Simulation summary

- half-Heusler SnPtZr: Meep, on r²SCAN with the gap of HSE06 wire-grid extinction ratio at 365 nm 44.0 dB, wire-grid transmittance at 365 nm 62 %
- AlBeCaSiAs [P3m1, #156], gap: own, wavelength: 365, period: 100, width: 30, height: 150: Meep, on r²SCAN wire-grid extinction ratio at 365 nm 48.3 dB, wire-grid transmittance at 365 nm 55 %
- Cd₃MgSb₂As₆ [P1, #1]: Meep, on r²SCAN+rVV10 with the gap of HSE06 wire-grid extinction ratio at 365 nm 46.7 dB, wire-grid transmittance at 365 nm 61 %
- AlRhRuZr [P4/nmm, #129]: Meep, on r²SCAN wire-grid extinction ratio at 365 nm 54.9 dB, wire-grid transmittance at 365 nm 56 %
- Ru₂ZnTe₅ [Imm2, #44]: Meep, on r²SCAN+rVV10 with the gap of HSE06 wire-grid extinction ratio at 365 nm 48.5 dB, wire-grid transmittance at 365 nm 60 %
- Bi₄InY₃ [Pm3̄m, #221]: Meep, on r²SCAN wire-grid extinction ratio at 365 nm 26.3 dB, wire-grid transmittance at 365 nm 65 %
- SbSiSe3 [R-3], gap: HSE06, wavelength: 365, period: 100, width: 30, height: 150: Meep, on r²SCAN+rVV10 with the gap of HSE06 wire-grid extinction ratio at 365 nm 53.2 dB, wire-grid transmittance at 365 nm 58 %
- TaAgTe₂ [P6₃mc, #186]: Meep, on r²SCAN+rVV10 wire-grid extinction ratio at 365 nm 24.4 dB, wire-grid transmittance at 365 nm 67 %
- NaLi7Mg4Cd4Bi8 [I-4m2]: Meep, on r²SCAN+rVV10 with the gap of HSE06 wire-grid extinction ratio at 365 nm 56.4 dB, wire-grid transmittance at 365 nm 57 %
- AlReSc₂ [Fm3̄m, #225]: Meep, on r²SCAN wire-grid extinction ratio at 365 nm 40.1 dB, wire-grid transmittance at 365 nm 63 %
- half-Heusler PtScSb: Meep, on r²SCAN with the gap of HSE06 wire-grid extinction ratio at 365 nm 39.8 dB, wire-grid transmittance at 365 nm 63 %
- IrOs₂Re₄ [Cmcm, #63]: Meep, on r²SCAN wire-grid extinction ratio at 365 nm 46.5 dB, wire-grid transmittance at 365 nm 61 %
- IrTe₃ [Pnnm, #58], gap: G0W0, wavelength: 365, period: 100, width: 30, height: 150: Meep, on r²SCAN+rVV10 with the gap of G0W0 from r²SCAN wire-grid extinction ratio at 365 nm 41.4 dB, wire-grid transmittance at 365 nm 63 %
- W₂Hf₃Si₃B [P6₃/mcm, #193]: Meep, on r²SCAN wire-grid extinction ratio at 365 nm 32.4 dB, wire-grid transmittance at 365 nm 65 %
- AgGe₂P₃ [Cmc2₁, #36], gap: HSE06, wavelength: 365, period: 100, width: 30, height: 150: Meep, on r²SCAN with the gap of HSE06 wire-grid extinction ratio at 365 nm 38.9 dB, wire-grid transmittance at 365 nm 63 %
- Ca4Bi2O [I4/mmm]: Meep, on r²SCAN with the gap of HSE06 wire-grid extinction ratio at 365 nm 31.2 dB, wire-grid transmittance at 365 nm 64 %